First-principles data

Calculations on gaseous TaOCl3 (name: trichlorooxotantalum) with binary-encounter-Bethe (BEB) theory on G0W0 levels//ωB97X-D3(BJ) (remark: not checked against measurements) yield a rate coefficient for ionization by electron impact (Maxwell–Boltzmann distribution, k_BT_e = 2 eV) of 1.8e-16 m³/s, a rate coefficient for ionization by electron impact (Maxwell–Boltzmann distribution, k_BT_e = 3 eV) of 2.1e-15 m³/s, a rate coefficient for ionization by electron impact (Maxwell–Boltzmann distribution, k_BT_e = 5 eV) of 1.7e-14 m³/s and a rate coefficient for ionization by electron impact (Maxwell–Boltzmann distribution, k_BT_e = 10 eV) of 9.8e-14 m³/s.
With rev-vdW-DF2//r²SCAN+rVV10, we obtain for the N₂/In₀.₅Ga₀.₅As(110) adsorption system with a bare substrate (molecular adsorption, coverage 0.69 nm⁻²) (remark: the same calculation in r2SCAN+rVV10 missed its lab check; the alloy is an ordered stand-in) a binding energy to the surface (negative if bound) of -0.13 eV.
Calculations on zinc blende AlN co-doped with 25% Zn and 25% Ge on the cation sites (unstressed, disorder represented by a single Al₂₄Zn₁₂Ge₁₂N₄₈ quasirandom cell) with PBEsol (remark: not checked against measurements) yield a lattice constant a of 4.440 Å.
Calculations on the etch step (*Si)2SnCl2 + Cl2(g) → (*Si)SnCl3 + *SiCl (Cl2 breaking the Sn-Si back bond; once the site has reacted with 1 Cl2; Sn in place of the reacting Si atom) on (2×1) Si(100) with one chlorine atom chemisorbed on each atom of the surface dimers (in-plane cell area of 1.18 nm²) with r²SCAN+rVV10 (remark: includes the strain of a crowded layer; its k-points omit Γ, so the gap may be too wide) yield a calculated pre-reaction bandgap of the thin slab with surface states of 1.34 eV.